Computed values

Within vdW-DF3-opt1, a (11-20)-oriented BiCdKCl6 surface (P312) (d_slab = 13.8 Å) is found to have an IP of 7.27 eV.
a (1 0 0)-oriented Zn4RuSc2 surface (P4/nmm) (d_slab = 16.7 Å) was studied in TM, where its DOS near EF (about ±0.2 eV) equals 0.298 states/eV per atom.
Within PET-OMat-S (machine-learned potential), a Hg dopant on a Ga site (Hg(Ga)) (9-fold site) in Ga4Pt6Sr (P-6m2) (1/12 substitution) is found to have a substitutional energy of 2.69 eV.
Within r2SCAN, a B dopant on a Ge site (B(Ge)) in copper germanium sulfide (Cu2GeS3) (Imm2) (1/5 substitution) is found to have a DOS near EF (about ±0.4 eV) of 0.225 states/eV per atom.
Within r2SCAN, a Sb dopant on a Te site (Sb(Te)) (site 3 of 4) in CsTe4 (P21/c) (1/32 substitution) is found to have a calculated maximum bandgap in the neighbourhood of the Fermi energy of 0.629 eV and a calculated energy separation between the highest filled and lowest empty states of 0.000 eV.
Within GAM, a (10-10)-oriented Al2GaC surface (P63/mmc) (d_slab = 5.3 Å) is found to have an E_vac − EF of 3.81 eV.
Within r2SCAN+rVV10, a neutral N vacancy (site 2 of 7) in InGa3Al3N7 (R3m) (42-atom cell, from the pure elements) (remark: doubtful: it includes the strain energy of another functional's geometry) is found to have an E_form of 3.57 eV.
Measurements on bulk PtNb2 (P42/mnm) find a band gap of 0 eV (a metal, no gap). a (1 0 1)-oriented PtNb2 surface (I4/mcm) (d_slab = 12.0 Å) was studied in HISS, where its calculated energy band gap equals 0.00 eV.
A neutral Se antisite on the S site (Se(S)) (next to 3 Sn) in Sn2TaS2Se4 (P3m1) (supercell size: 36 atoms) was studied in HISS, where its DOS near EF (about ±0.4 eV) equals 0.190 states/eV per atom.
Al2In2TiHf3 (I4mm) was studied in PBEsol, where its E_f equals -0.31 eV/atom.
A freestanding sheet of Si2Te2I (P-1) (2L) was studied in rVV10, where its EA equals 3.81 eV.
A neutral S antisite on the Se site (S(Se)) (next to 4 Cd) in Zn6Cd2S5Se3 (P3m1) (vs. pure elements, 48 atoms/cell) was studied in BEEF-vdW (remark: doubtful: it includes the strain energy of another functional's geometry), where its E_form equals -0.47 eV.
FeMn2B2 (P4/mbm) was studied in r2SCAN, where its DOS near EF (about ±0.4 eV) equals 0.488 states/eV per atom, its spin polarization near EF equals 28.68 % and its maximum spin magnetic moment on a single atom equals 2.237 Bohr magnetons.
The (11-20) surface of CoNiCu3 (R3m) (3.7 Å film) was studied in SOGGA (remark: doubtful: it includes the strain energy of another functional's geometry), where its surface energy σ equals 2.40 J m-2.
A Zr dopant on a Ti site (Zr(Ti)) in VTiMnSe4 (P1) (1/4 substitution) was studied in HSE06, where its unit cell dimension a equals 7.171 angstrom, its lattice parameter b equals 7.354 angstrom, its cell parameter along the c axis equals 7.360 angstrom, its mean dopant-site bond length (CN = 6) equals 2.682 angstrom and its lattice volume change on a per-atom basis equals 1.808 %.
Within optB88-vdW, a Pb dopant on a Mg site (Pb(Mg)) (site 2 of 3) in Y2Mg9Sr (C2/m) (1/27 substitution) is found to have a DOS near EF (about ±0.4 eV) of 0.736 states/eV per atom.
a (11-20)-oriented MnTlSbI6 surface (P312) (d_slab = 7.5 Å) was studied in r2SCAN+rVV10, where its maximum spin magnetic moment on a single atom equals 4.538 Bohr magnetons.
A Si dopant on a Ga site (Si(Ga)) in Ga2Pt9Cr (P4/mmm) (1/8 substitution) was studied in PET-OMat-S (machine-learned potential), where its substitutional energy equals 0.22 eV.
Within PBEsol, Ba2AlSiP (P21/m) is found to have an E_f of -0.63 eV/atom.
A (001) thin film of Sc2N (t ≈ 7 Å, outermost Sc atoms replaced with Al) was studied in r2SCAN, where its DOS near EF (about ±0.2 eV) equals 0.283 states/eV per atom.
Within PBEsol, the (100) surface of Ti2VGe2 (P4/mbm) (6.5 Å film) is found to have a calculated energy band gap of 0.00 eV.
Within r2SCAN, MoNb2Zr3N6 (P-6m2) is found to have a unit cell dimension a of 3.041 angstrom and a cell parameter along the c axis of 16.74 angstrom.
Br substituting for Se in Zn7S4Se3 (R3) (1 in 6) was studied in HSE06, where its calculated maximum bandgap in the neighbourhood of the Fermi energy equals 2.739 eV and its calculated energy separation between the highest filled and lowest empty states equals 0.000 eV.
A neutral C interstitial (C(i)) in CuIr2Zr (P4/mmm) (supercell size: 32 atoms) was studied in HISS, where its DOS near EF (about ±0.4 eV) equals 0.274 states/eV per atom.
Measurements on Ni (Fm-3m) find a mean surface energy of 2.28 J/m² (solid-vapor surface). Within HISS, the (10-11) facet of nickel (Ni) (R-3m) (d_slab = 10.5 Å) (remark: doubtful: it includes the strain energy of another functional's geometry) is found to have a surface energy σ of 1.23 J m-2.
I substituting for Te in Hf5Te4 (I4/m) (1 in 12) was studied in PBEsol, where its DOS near EF (about ±0.4 eV) equals 0.528 states/eV per atom.
Within r2SCAN+SOC, the (11-20) surface of AgCuAl3 (P-3m1) (8.4 Å film) is found to have an E_vac − EF of 4.52 eV.
Within HSE06, Al2AgCuS2Te2 (P1) is found to have an arithmetic mean of the Voigt and Reuss shear moduli of 24.45 GPa, a polycrystalline Young's modulus (Hill) of 64.30 GPa, an enthalpy of mixing ΔH_mix from the Cc end members CuAlSTe and AgAlSTe of 8.478 meV atom⁻¹, a VRH Poisson's ratio of 0.315, a polycrystalline longitudinal elastic wave velocity vl of 4.397 km s⁻¹ and a vt (polycrystal) of 2.284 km s⁻¹.
Within HISS, a (10-10)-oriented Ni2W surface (P6/mmm) (d_slab = 3.5 Å) (remark: doubtful: it includes the strain energy of another functional's geometry) is found to have a surface energy σ of 2.13 J m-2.
Within r2SCAN+rVV10, a Nb dopant on a Sn site (Nb(Sn)) in SnCdCu2Se3Te (P1) (1/5 substitution) is found to have a total magnetization of the cell of 0.925 Bohr magnetons and a maximum spin magnetic moment on a single atom of 0.676 Bohr magnetons.
Within r2SCAN, HgAg2GeTe4 (I-42m) is found to have a unit cell dimension a of 6.376 angstrom, a cell parameter along the c axis of 12.71 angstrom, a density of 6.424 g/cc, an avg. NN distance rNN of 2.695 angstrom and a minimum interatomic distance of 2.628 angstrom.
AgCu3Pd10Mo2 (Amm2) was studied in EAM (force field), where its volume equals 14.9 A^3/atom.